First-principles data

crystal	symmetry	theory	net magnetization [μ_B/atom]
monoclinic Ir3Ba2SbO12	C2	r2SCAN meta-GGA	0.00
monoclinic CoHgTlCl5	C2/c	r2SCAN+U+rVV10	0.00
orthorhombic Al3Au4Zr2	Cmce	r2SCAN meta-GGA	0.08
La6ScMg	P4/mmm	r2SCAN meta-GGA	0.00
Ca5Zn2In	I4/mcm	r2SCAN meta-GGA	0.01
MnP2O7	P21	r2SCAN+U	0.00
monoclinic Tl2Cu(SeO4)2·6H2O	P21/c	r2SCAN+U	0.03
orthorhombic CoCr3N	Cmcm	r2SCAN meta-GGA	0.00
orthorhombic In4Au2EuCa	Amm2	r2SCAN meta-GGA	0.00
Eu2MgVO6	C2/m	r2SCAN meta-GGA	1.30
monoclinic UCuCsTe4	P21/m	r2SCAN+rVV10	0.00
Mn(IO3)2	P21	r2SCAN meta-GGA	0.00
orthorhombic Ga11Ca28	Imm2	r2SCAN meta-GGA	0.02
tetragonal NpInRbCl6	P42nm	r2SCAN+rVV10	0.33
KNpSn2Cl8	P-1	r2SCAN+rVV10	0.33
trigonal NpLa3P2N8	P-3m1	r2SCAN meta-GGA	0.00